Formula  Space group  Case  Functional  Remark  WF [eV]
Ca3Mg4Sc  P4/mmm, No. 123  (110) surface plane, slab thickness = 8.0 Å  MS-B86bl  -  3.11
YAlSi2  P-3m1  (10-11) surface, 10.1 Å film  hybrid DFT (HSE06)  -  4.27
Ag2BaY  P4/mmm, No. 123  (110) surface plane, slab thickness = 5.3 Å  DFT (LDA)  -  2.01
O8Ti3W  Immm, No. 71  (001) surface plane, slab thickness = 10.0 Å  DFT (r2SCAN)  -  4.44
InMoO4  Cmmm, No. 65  (010) surface plane, slab thickness = 13.6 Å  DFT-PBEsol  doubtful: the cell isn't fully relaxed  4.66
Fe4Ir5V4  I4/m, No. 87  (100) surface plane, slab thickness = 14.1 Å  DFT-PBEsol  doubtful  4.48
Ca2Ir2GaAl  C2/c  (001) surface, 4.2 Å film  r²SCAN+D3(BJ)+SOC  -  2.99
Al2BIr6  Fm-3m, No. 225  (111) surface plane, slab thickness = 13.6 Å  vdW-DF-cx  -  5.12
RhTi2W  P4/mmm, No. 123  (110) surface plane, slab thickness = 8.7 Å  DFT-PBEsol  -  4.52
Cr8Mo  I4/mmm, No. 139  (101) surface plane, slab thickness = 10.8 Å  v2-sregTM  -  4.14
Sr2Rh  Fm-3m  (311) surface, 10.9 Å film  hybrid DFT (HSE06)  doubtful: the cells may differ in a second way, such as a distortion that only some of them made, so their differences needn't come from the stated change  2.47
InO4W  Cmmm, No. 65  (010) surface plane, slab thickness = 14.1 Å  DFT (r2SCAN)  -  4.42